Simulation summary

crystal; symmetry; system; functional; remark; energy of formation [eV]
Sc6WSb2; P31m; neutral Sb-on-Sc antisite (12-fold site), 27-atom cell, from the pure elements; vdW-DF3-opt1; doubtful: it includes the strain energy of another functional's geometry; 0.61
Ni3 Zn4; P63/m; Vac(Ni)×, 28-atom supercell, Ni-rich conditions; DFT-PBEsol; -; 1.13
B2 Co8 Ni1 Si4; I-42m; Co(B)×, vs. pure elements, 30 atoms/cell; MS0; doubtful: it includes the strain energy of another functional's geometry; 0.32
skutterudite EuFe4P12; -; P(Fe)×, vs. pure elements, 34 atoms/cell; DFT-r2SCAN; doubtful: it includes the strain energy of another functional's geometry; 1.77
Hf1 Ni6 Sb1; P4/mmm; Vac(Ni)× (next to 8 Ni and 4 Sb), vs. pure elements, 32 atoms/cell; AM05; doubtful: it includes the strain energy of another functional's geometry; 0.99
Mg12RhIn3; P4/mmm; neutral Mg vacancy (site 4 of 5), 32-atom cell, from the pure elements; DFT-PBEsol; -; 0.86
ordered GaP0.75As0.25; R3m; Vac(Ga)× (site 5 of 8), vs. pure elements, 48 atoms/cell; PET-OMat-S (machine-learned potential); -; 4.08
Ti5Ta5W2; C2/m; neutral W-on-Ta antisite (site 3 of 3), 36-atom cell, from the pure elements; PET-OMAD-S (machine-learned potential); -; -0.19